formula & space group & system & lab value & functional & remark & result \\
\hline
InSnBr3 & R3c & (10-14) surface & - & r²SCAN+rVV10 & - & surface energy γ 0.15 J/m2 \\
Mn3Al2Ge & C2/m & no spin & - & r2SCAN meta-GGA & - & density ρ 6.61 g/cm3; cohesive energy E$_{c}$ 3.29 eV/atom; DOS at the Fermi level 0.748 per eV per atom \\
chalcopyrite magnesium silicon arsenide & #122 & - & - & HSE06+D3 & - & heat of formation -0.37 eV/atom \\
AsCuTe & #62 & - & - & r²SCAN+rVV10 & - & second-highest principal plasma energy divided by the highest 0.90; fraction of incident solar radiation absorbed by a flat surface 59 % \\
dithorium oxide phosphate & #64 & - & - & HSE06 hybrid DFT & - & theoretical E$_{g}$ (direct) 6.95 eV \\
Mg2OS & Pmmn & - & - & HSE06 hybrid DFT & - & magnetization M 0.00 μ_B/atom \\
Sb$_{2}$Se$_{5}$Sn$_{2}$ & #164 & - & - & r²SCAN+rVV10, averaged at 300 K & - & average hole effective mass 0.26 m_0 \\
HgIn4As4Se & R3m & - & - & Boltzmann equation in r²SCAN+rVV10 & - & wave-like tunneling fraction of the lattice thermal conductivity at 300 K from the Boltzmann transport equation with r2SCAN 3.45 %; average relative linewidth ⟨Γ/ω⟩ at 300 K from the r2SCAN phonon Boltzmann equation 2.48 % \\
La$_{3}$NS$_{3}$ & #62 & - & - & r2SCAN meta-GGA & - & theoretical electronic band gap 1.68 eV \\
O$_{24}$Sc$_{7}$V$_{9}$ & #1 & - & - & r²SCAN+U & - & heat of formation -3.13 eV/atom \\
V2O3F & Cmcm & - & - & HSE06 hybrid DFT & without scattering by spins & κ$_{lat}$ (a axis, 300 K, HSE06 BTE) 21.57 W m⁻¹ K⁻¹; lattice contribution to the thermal conductivity along b at 300 K (Boltzmann transport, HSE06 hybrid functional) 12.31 W m⁻¹ K⁻¹; κ$_{L}$,c (300 K, BTE, HSE06) 24.50 W m⁻¹ K⁻¹; mean phonon thermal conductivity κ$_{ph}$ at 300 K for isotopically pure material (Boltzmann transport, HSE06) 19.47 W m⁻¹ K⁻¹; lattice thermal conductivity along the most conductive direction at 300 K from the Boltzmann transport equation with HSE06 24.50 W m⁻¹ K⁻¹ \\
pseudobrookite O$_{5}$Sc$_{2}$Ti & - & - & - & BSE on r²SCAN & - & O K-edge linear dichroism 2.11 Mb; energy of the first O K-edge peak below the conduction band minimum (BSE) 2.0 eV \\
NiO$_{6}$Si$_{2}$Zn & #15 & - & - & r2SCAN meta-GGA & - & density ρ 4.28 g/cm3; formation energy ΔE$_{cp}$ relative to the most competing phases 17 meV per atom; cohesive energy E$_{c}$ 5.62 eV/atom \\
As$_{2}$NbNi & #62 & - & - & isotropic Eliashberg theory in r²SCAN & - & T$_{c}$ (iso. Eliashberg, r2SCAN, incl. any SOC correction) 0.0 K \\
Al$_{2}$CrLi$_{2}$O$_{8}$Sb & #8 & - & - & r²SCAN+U & - & maximum longitudinal piezoelectric strain coefficient 1.3 pC/N; e$_{33}$,max 0.24 C/m²; highest e$_{31}$,f of a substrate-clamped film 0.32 C/m²; hydrostatic piezoelectric strain constant 0.3 pC/N; highest piezoelectric charge constant in shear 2.9 pC/N \\
Hg$_{2}$MgSe$_{4}$Zn(110) surface & #82 & - & - & r²SCAN+rVV10 & - & surface energy γ 0.44 J/m2 \\
ScInTe3 & R3c & - & - & HSE06 hybrid DFT & - & theoretical E$_{g}$ (direct) 1.23 eV; theoretical electronic band gap E$_{g}$ with SOC included 0.82 eV \\
praseodymium metaborate & #15 & - & - & r²SCAN+rVV10 & 4f moments left out & magnetization M 0.00 μ_B/atom \\
paratellurite (tellurium dioxide) & - & - & size of the birefringence = 0.16 (paratellurite, single crystal, at 589 nm), refractive index = 2.41 (paratellurite, single crystal) & HSE06, of the electrons alone, at long wavelengths & - & birefringence 0.119; refractive index 2.131 \\
Ba3Ga2Al3 & P63/mmc & - & - & r2SCAN meta-GGA & - & density ρ 4.66 g/cm3; formation energy ΔE$_{cp}$ relative to the most competing phases -9 meV per atom; cohesive energy E$_{c}$ 3.25 eV/atom; DOS at the Fermi level 0.44 per eV per atom \\
AgMg2InS4 & Pmn21 & temperature: 300 & - & derived from AMSET without the carriers' screening of phonons (r²SCAN's bands fitted to HSE06's, with spin-orbit coupling), and from the phonons' Boltzmann equation (r²SCAN) & - & ZT_max (n-type, T = 600 K, κ$_{ph}$ scaled from 300 K) 0.15 \\
protactinium pentachloride(110) surface & #15 & - & - & r²SCAN+rVV10 & - & ionization potential (IP) 8.35 eV \\
titanium arsenide & #194 & - & - & phonons alone in r²SCAN, at 300 K & - & r2SCAN electron mean free path at 300 K, including any spin-orbit correction 6.8 nm; phonon-limited electrical resistivity at 300 K (r2SCAN, including any spin-orbit correction) 36.56 μΩ·cm \\
AgCs$_{2}$F$_{6}$Ga & #225 & - & - & HSE06+D3 & - & theoretical E$_{g}$ (direct) 4.90 eV; density ρ 5.48 g/cm3; formation energy ΔE$_{cp}$ relative to the most competing phases -36 meV per atom \\